| Crystal | Symmetry | Theory | E$_{form}$ [eV per atom] |
|---|---|---|---|
| RuCuIn | P4/nmm | MS-B86bl | 0.08 |